{"compound": "ZnC2O4", "space_group": "P21/c, monoclinic", "method": "DFT (r2SCAN)", "electron mass (at 12° from c) [m_e]": 2.0, "electron mass (along b) [m_e]": 3.0, "electron mass (at 12° from the normal to the bc plane) [m_e]": 6.5}
{"compound": "Sc2IrSi", "space_group": "Amm2, orthorhombic", "method": "DFT (r2SCAN)", "plasma frequency [eV]": 3.79, "rms Fermi velocity [×10⁵ m/s]": 4.22, "resistivity times mean free path [×10⁻¹⁶ Ω m²]": 15.4, "lowest plasma frequency [eV]": 2.39, "highest plasma frequency [eV]": 4.47, "resistivity times mean free path along best axis [×10⁻¹⁶ Ω m²]": 11.5}
{"compound": "RbSm3F10", "space_group": "Fm-3m, cubic", "method": "DFT (r2SCAN)", "mean electron effective mass [m_e]": 1.20}
{"compound": "Sc3Cu4Ge2Si2", "space_group": "Immm, orthorhombic", "method": "DFT (r2SCAN)", "field gradient Vzz (Cu) [×10²¹ V/m²]": -1.84, "field gradient's asymmetry (Cu)": 0.53, "quadrupole coupling size (Cu) [MHz]": 9.81, "highest NQR line (Cu) [MHz]": 5.13, "field gradient Vzz (Ge) [×10²¹ V/m²]": 6.94, "field gradient's asymmetry (Ge)": 0.27}
{"compound": "Ca3LaMn4O12", "space_group": "Pm, monoclinic", "method": "r²SCAN+U", "states at the Fermi level [per eV per atom]": 0.11}
{"compound": "La3AsS5Br2", "space_group": "Cc", "method": "r²SCAN+rVV10", "electron mass (along b) [m_e]": 1.5, "electron mass (at 18° from [10−1]) [m_e]": 2.4, "electron mass (at 34° from the normal to the ab plane) [m_e]": 3.4}
{"compound": "HfFeRuAl", "space_group": "F-43m, cubic", "method": "DFT (r2SCAN)", "formation energy [eV/atom]": -0.48}
{"compound": "Cs2Ce2Se3S", "space_group": "P3m1, trigonal", "method": "r²SCAN+rVV10", "electrons per atom (filled shells, Cs 5p)": 6.0, "band centre from the valence band top (filled shells, Cs 5p) [eV]": -9.46, "electrons per atom (filled shells, Ce 5d)": 1.7, "electrons per atom (filled shells, Ce 4f)": 1.2, "band centre from the valence band top (filled shells, Ce 4f) [eV]": -0.25, "electrons per atom (filled shells, Se 4p)": 4.8}
{"compound": "Y3Ru2Ga9", "space_group": "Immm, orthorhombic", "method": "DFT (r2SCAN)", "electrons per atom (filled shells, Ga 4p)": 2.2, "band centre from the Fermi level (filled shells, Ga 4p) [eV]": -3.47}
{"compound": "SrMnNb2N4", "space_group": "Cmcm, orthorhombic", "method": "DFT (r2SCAN)", "states at the Fermi level [per eV per atom]": 0.092}
{"compound": "NbOIBr", "space_group": "C2, monoclinic", "method": "r²SCAN+rVV10", "electron mass (along b) [m_e]": 0.47, "electron mass (at 2° from c) [m_e]": 0.82, "electron mass (at 2° from the normal to the bc plane) [m_e]": 24}
{"compound": "Ta4N5", "space_group": "I4/m, tetragonal", "method": "DFT (r2SCAN)", "absorption of a small sphere in water (400 to 700 nm) [μm²/μm³]": 27, "absorption of a small sphere in water (700 to 1350 nm) [μm²/μm³]": 2.1}
{"compound": "NaPuW2O8", "space_group": "I-4, tetragonal", "method": "r²SCAN shifted to the HSE06 gap", "onset of direct absorption at 1 per μm [eV]": 3.15, "calculated onset above band gap [eV]": 0.10, "onset of direct absorption at 10 per μm [eV]": 4.37, "direct absorption at 589 nm [per μm]": 0.00, "efficiency of an ideal solar cell 0.5 μm thick by direct absorption [%]": 2.5}
{"compound": "ScZrIn2", "space_group": "Cmmm, orthorhombic", "method": "DFT (r2SCAN)", "largest spin moment within a sphere [μB]": 0.44}
{"compound": "LaY2Al6", "space_group": "P6/mmm, hexagonal", "method": "DFT (r2SCAN)", "field gradient Vzz (La) [×10²¹ V/m²]": -3.63, "field gradient's asymmetry (La)": 0.00, "quadrupole coupling size (La) [MHz]": 18.1, "highest NQR line (La) [MHz]": 3.87, "field gradient Vzz (Y) [×10²¹ V/m²]": -3.19, "field gradient's asymmetry (Y)": 0.00}
{"compound": "YScSe3", "space_group": "C2/m, monoclinic", "method": "r²SCAN+rVV10", "electrons per atom (filled shells, Y 4d)": 1.8, "electrons per atom (filled shells, Sc 3d)": 1.6, "electrons per atom (filled shells, Se 4p)": 4.7, "band centre from the valence band top (filled shells, Se 4p) [eV]": -2.26}
{"compound": "RbAuNpSe3", "space_group": "Cmcm, orthorhombic", "method": "r²SCAN+rVV10", "field gradient Vzz (Rb) [×10²¹ V/m²]": 1.67, "field gradient's asymmetry (Rb)": 0.70, "quadrupole coupling size (Rb) [MHz]": 5.40, "highest NQR line (Rb) [MHz]": 2.91}
{"compound": "Zr3C2O", "space_group": "C2/m, monoclinic", "method": "DFT (r2SCAN)", "remark": "metallic, and in good metals electrons carry most of the heat", "electronic thermal conductivity by Wiedemann Franz at 300 K [W/(m K)]": 42, "bulk over shear modulus": 1.45, "longitudinal sound speed [km/s]": 7.89, "transverse sound speed [km/s]": 4.73, "mean sound speed [km/s]": 5.24, "Debye temperature [K]": 667, "minimum lattice thermal conductivity [W/(m K)]": 1.8}
{"compound": "Hf2CuZn", "space_group": "Fm-3m, cubic", "method": "DFT (r2SCAN)", "plasma frequency [eV]": 3.36, "rms Fermi velocity [×10⁵ m/s]": 3.15, "resistivity times mean free path [×10⁻¹⁶ Ω m²]": 16.0, "spin polarisation of current [%]": -50}
{"compound": "Ni6SiSe2", "space_group": "I4mm", "method": "DFT (r2SCAN)", "magnetisation [T]": 0.007, "spin polarisation at Fermi level [%]": 9}
{"compound": "Fe2Ni5Ir2", "space_group": "C2/m, monoclinic", "method": "DFT (r2SCAN)", "calculated band gap [eV]": 0.00}
{"compound": "Zr10Si7", "space_group": "P-31m", "method": "DFT (r2SCAN)", "unscreened plasma energy of free electrons [eV]": 2.51, "least unscreened plasma energy over polarisations [eV]": 1.78, "lowest plasmon [eV]": 17.52, "sunlight absorbed by an opaque piece [%]": 48, "daylight through a 10 nm film [%]": 27, "width of hyperbolic range [eV]": 0.00}
{"compound": "La4GeSbSe2", "space_group": "P2/m, monoclinic", "method": "r²SCAN+rVV10", "interband ε2 (3 eV)": 7.6, "interband ε2 (5 eV)": 8.1}
{"compound": "Ti4AuZn3", "space_group": "Pmma, orthorhombic", "method": "DFT (r2SCAN)", "sizes of spin moments (with spin-orbit coupling, Ti) [μB]": 0.85, "net spin moment (with spin-orbit coupling) [μB per formula unit]": 4.34}
{"compound": "Ca2MnNpO6", "space_group": "R-3, rhombohedral", "method": "hybrid DFT (HSE06)", "sizes of the largest moments within atomic spheres (Mn) [μB]": 4.11, "sizes of the largest moments within atomic spheres (Np) [μB]": 1.30}
{"compound": "LaCuF6", "space_group": "R-3, rhombohedral", "method": "DFT (r2SCAN)", "energy above hull [meV/atom]": 79, "cohesive energy [eV/atom]": 4.64, "density [g/cm³]": 4.55}
{"compound": "AgPd3Cl8", "space_group": "C2/m, monoclinic", "method": "r²SCAN+rVV10", "electron density of states mass [m_e]": 9.5, "effective density of conduction states at 300 K [per cm³]": 7.3e+20, "distance to the next conduction band of its spin [eV]": 0.75, "hole mass [m_e]": 2.0, "hole density of states mass [m_e]": 2.0, "effective density of valence states at 300 K [per cm³]": 7.1e+19}
{"compound": "Ni2IrZn", "space_group": "Cm, monoclinic", "method": "DFT (r2SCAN)", "states at Fermi level with spin-orbit coupling [per eV per atom]": 0.75, "cohesive energy with spin-orbit coupling [eV/atom]": 4.36}
{"compound": "Ti3Pd2In2", "space_group": "R-3m, rhombohedral", "method": "DFT (r2SCAN)", "field gradient Vzz (Pd) [×10²¹ V/m²]": 4.83, "field gradient's asymmetry (Pd)": 0.00, "quadrupole coupling size (Pd) [MHz]": 77.1, "highest NQR line (Pd) [MHz]": 23.1, "field gradient Vzz (In) [×10²¹ V/m²]": 10.7, "field gradient's asymmetry (In)": 0.00}
{"compound": "Eu3Ga4Ge6", "space_group": "C2/m, monoclinic", "method": "DFT (r2SCAN)", "interband ε2 (0.5 eV)": 23, "interband ε2 (0.75 eV)": 20, "interband ε2 (1 eV)": 17, "interband ε2 (1.25 eV)": 15, "interband ε2 (1.5 eV)": 16, "interband ε2 (2 eV)": 22}
{"compound": "BiMgF6", "space_group": "P-31c, trigonal", "method": "hybrid DFT (HSE06)", "calculated least direct gap [eV]": 1.58, "calculated band gap with spin-orbit coupling [eV]": 1.31}
{"compound": "Ga2Se2S", "space_group": "I41md, tetragonal", "method": "r²SCAN+rVV10", "distance to the next valence band [eV]": 0.00}